First-principles data

spinel cobalt gallate | r2SCAN | bulk modulus 198 GPa
SiS2 (silicon disulfide) (space group Fdd2, orthorhombic) | r2SCAN | largest acousto-optic figure of merit for longitudinal sound 109.17 10⁻¹⁵ s³/kg | largest Brillouin figure n⁷p²/ρv 1804.4 10⁻⁹ m² s/kg
K10Zn4Ge4S17 (space group I-4m2), temperature: 300 | r2SCAN | lattice thermal conductivity along c at 300 K by the Boltzmann equation in r2SCAN 0.42 W/(m K)
Ca3Hg3Sb4 (space group Cm) | HSE06 | calculated band gap 0.00 eV
YCl3 (yttrium chloride) (space group R-3c, rhombohedral) | HSE06 | calculated least direct gap 6.15 eV
Cd5Cu2Cs4S8 (space group Pnc2, orthorhombic) | r2SCAN | volume 28.5 Å³ per atom
TaTiSrKO6 (space group P4mm, tetragonal) | r2SCAN+rVV10 | energy of formation -3.25 eV per atom
(SF3)(BF4) (space group P212121) | rev-vdW-DF2 | net moment 0.00 μB per atom